MnCr2O8 (P-3)
functional: rVV10
conduction-band effective mass: 1.57 m₀